First-principles data

| formula | case | functional | remark | result |
|---|---|---|---|---|
| α-cristobalite SiO2(101) with 4.9 single silanols per nm² | reaction La-O-H* + ZnEt2 → La-O-ZnEt* + C2H6 (next cycle's ligand exchange; following O-H* + LaCp3 → O-La(C5H5)2* + CpH and then O-La(C5H5)2* + H2O → O-La(C5H5)(OH)* + CpH and then O-La(C5H5)(OH)* + H2O → O-La(OH)2* + CpH; the grafted La is bonded to two O and two OH of the surface), 1.63 nm² cell | r2SCAN+rVV10 | this method missed its lab check on barriers; a higher saddle may lie on the way; other bonds change too; the starting surface has a lower form | barrier height ΔE‡ referenced to the adsorbed reactant state 0.64 eV |
| β-Si3N4(0001) surface with 6.0 Si-H and 6.0 NH groups per nm² | etch step (*N)2(*NH)SiH + HF(g) + HF(g) → (*N)2(*NH)SiF + HF(g) + H2(g) (HF replacing H, with a second HF as the proton's relay), 1.50 nm² surface cell | HSE06-D3(BJ)//r2SCAN+rVV10 with a CCSD(T) cluster correction | r2SCAN+rVV10 missed its lab check on barriers | ΔE‡ relative to the adsorbed reactants 1.92 eV; transition-state energy relative to the separated reactants 1.12 eV; reverse activation barrier with respect to the adsorbed final state 3.05 eV |